First-principles data

When the pre-reactive complex for the protonolysis reaction NbBr5 + N2H4 → Nb(NH2NH)Br4 + HBr in the gas phase (singlet) is calculated with ωB97X-D3(BJ), the H-Br distance (bond that the reaction forms) is 2.67 Å and the H-Br Mayer bond order (bond that the reaction forms) is 0.03.
We ran ωB97X-D3(BJ) on the activated complex in the gas-phase protolytic reaction between TiBr4 and CH3OH that yields Ti(CH3O)Br3 and HBr (singlet path) and found that its H-Br distance (forming bond) is 1.59 Å and its H-Br Mayer bond order (forming bond) is 0.64.
We ran ωB97X-D3(BJ) on the MoO2Br2 + HOSiH2OSiH2OH → MoO2(OSiH2OSiH2OH)Br + HBr transition state (gas phase) (singlet path; second reactant: a molecular model of a pair of neighbouring silanols; surface modeled: silica) (remark: another of the model's groups binds in the highest saddle, which may lie too low) and found that its H-Br distance (forming bond) is 1.57 Å and its H-Br Mayer bond order (forming bond) is 0.68.
We ran ωB97X-D3(BJ) on the transition state of the gas-phase reaction MoO2Br2 + cyclo[NHSiH2NHSiH2] → MoO2(cyclo[NSiH2NHSiH2])Br + HBr (singlet path; second reactant: a molecular model of a silazane ring of two Si; surface modeled: silicon nitride) and found that its H-Br distance (forming bond) is 1.60 Å and its H-Br Mayer bond order (forming bond) is 0.67.